Formula  Space group  System  Method  Remark  Result
Cu(111) (clean surface)  -  Cl atom (in ClIn; bonded to In) of reacted InCl3 (split into ClIn (on Cu) and 2 × Cl (on Cu)), surface coverage 1.14 nm⁻²  r²SCAN on r²SCAN+rVV10 geometries  other products may be lower  Bader charge of Cl (ground state) -0.55 e
low-cristobalite SiO2(101) (single-silanol coverage: 4.9 nm⁻²)  -  band of the Si-O stretch of O bonded to Mo and Si (mixed with the Mo-O stretch of O bonded to Mo and Si; motion of the slab's own bonds; one mode per cell) at the reacting site after the step O-H* + MoOCl4 → O-MoOCl3* + HCl, supercell cross-section 1.6 nm²  r²SCAN+rVV10  not checked against measurements; the product may have lower forms  infrared intensity (per cell, field normal to the surface) 350 km/mol
vacuum-separated ZrO2 (001) slab containing 6 cation planes and constructed from the tetragonal structure (space group P42/nmc)  -  indexed in a 3.6 × 3.6 × 5.2 Å basis, double-sided HCl adsorption, 2 per side per 26 Å² cell  r²SCAN+rVV10  not checked against measurements  mean cation Bader charge in cation layer 1 (counted from the surface, mean of both faces) 2.64 e; mean cation Bader charge in cation layer 2 (counted from the surface, mean of both faces) 2.69 e; mean cation Bader charge in cation layer 3 (counted from the surface, mean of both faces) 2.68 e
wurtzite BeO  #186  substitutional nitrogen impurity at the oxygen site  HSE06  a charge may not be stable; the host's gap may be too narrow; not checked against measurements  transition level above valence band (+2/+1) 1.05 eV; transition level below conduction band (+2/+1) 8.52 eV; transition level above valence band (+1/0) 1.27 eV; transition level below conduction band (+1/0) 8.29 eV
gas-phase reaction Al(CH3)2I → Al(CH2)I + CH4  -  -  RPBE//PBE0-D3(BJ)  the same calculation in ωB97M-V missed its lab check on main-group barriers  activation enthalpy at 298 K (one step) 302.7 kJ/mol
amorphous oxide of In and Zn in the atomic ratio 5:1  -  In atom (bonded to 6 O; 2.54 Å from the defect) (the higher in coupling of 2 such) at interstitial H (charge +1; as a hydroxyl; nearest metals Zn at 2.2 Å, In at 2.5 Å, In at 2.5 Å, Zn at 2.7 Å and In at 2.8 Å)  HSE06 on r²SCAN geometries  such values missed their lab check, which had only other elements; a learned potential made the glass  quadrupole coupling C_Q of ¹¹⁵In 176 MHz
zircon-type HfSiO4  -  substitutional phosphorus impurity at the silicon site, charge 0, spin 1/2, about C2 symmetry, nucleus: O with 1 P at 1.68 Å and 2 Hf at 2.12 to 2.17 Å, 1.68 Å from the atom with the most spin, mean of 2 alike  HSE06  this charge is never the stable one  principal ¹⁷O hyperfine value (smallest in size) -121 MHz; principal ¹⁷O hyperfine value (middle in size) -123 MHz; principal ¹⁷O hyperfine value (largest in size) -204 MHz; core-polarization part of the isotropic ¹⁷O hyperfine coupling 20.5 MHz
beta-Ga2O3  C2/m  Se on O's site, threefold (two octahedral Ga neighbors) O site, neutral, 1e20 defects/cm³, averaged over directions  r²SCAN + T-matrix and Boltzmann transport  this method missed its lab check; probably a little high, from the phonon mesh  reduction of the lattice thermal conductivity at 300 K 13 %; added thermal resistivity at 300 K 8.0 m K/kW
amorphous phase of In-Ga-Zn-O with 1:1:2 cation stoichiometry  -  O atom (bonded to 1 In, 1 Ga and 2 Zn at 1.91 to 2.25 Å), no defects, quench #1  r²SCAN with semicore states  such values missed their lab check; a learned potential made the glass; the sign means little, as η is near 1  quadrupole coupling C_Q of ¹⁷O 1.61 MHz
electron-impact ion-pair formation from gas-phase RuClBr giving RuBr⁺ and Cl⁻  -  -  PBE0-D3(BJ)//ωB97X-D3(BJ)  not checked against measurements  thermochemical threshold energy at 0 K 8.45 eV
SiO2/Si3N4 interface  -  O atom (bonded to 2 Si at 1.61 to 1.63 Å with an angle of 144°; 5.6 Å into the amorphous SiO2 from the interface) in a stack  HSE06  one small model of the interface  intrinsic-atomic-orbital (IAO) charge of O (ground state) -0.93 e
TiSi2  Fddd  Pd migration by the vacancy mechanism, on Si's site, paired with a vacancy of Si, axes a < b < c  optB86b-vdW on r²SCAN geometries  the same calculation in r2SCAN missed its lab check; an upper bound  activation energy of diffusion at a fixed vacancy concentration 0.34 eV
c-Si  -  oxygen at a substitutional site  HSE06  a further charge may be stable  highest stable charge 0.00 e; lowest stable charge -1 e
the reaction CH3C(C)CCH3* → CH3C(C)CCH2* + H* on Ru(0001)  -  -  harmonic transition-state theory on RPBE//rev-vdW-DF2  -  log10 of the forward rate constant in s⁻¹ (200 °C) 9.6; log10 of the forward rate constant in s⁻¹ (300 °C) 10.2; log10 of the forward rate constant in s⁻¹ (400 °C) 10.6; log10 of the backward rate constant in s⁻¹ (300 °C, per site at unit coverages) 7.7
monoclinic HfO2  #14  substitutional technetium impurity at the hafnium site, overall spin moment 1 μB when the defect charge is -2, 0 μB when it is -3  r2SCAN  one charge is never the lowest (negative U); a lower electronic state was found; the carrier changes its orbital on the way; one vibration describes it poorly; the host also self-traps holes; such barriers missed their lab check, and real ones can be far lower  Marcus capture barrier (hole capture at charge -3) 1.98 eV
anatase polymorph of TiO2 doped substitutionally with 1 Al (for Ti) and interstitially with 1 Li per 8 formula units  -  space group P222, lowest-energy configuration sampled, fully relaxed at zero pressure, a ≤ b in the parent anatase frame, single domain, strain held fixed, 0 K  LDA  the same calculation in r2SCAN+rVV10 missed its lab check  permittivity between fields of ±1 MV/cm (along b) 50.4; polarization induced by 1 MV/cm (along b) 4.38 μC/cm²; energy density stored at 1 MV/cm (along b) 2.18 J/cm³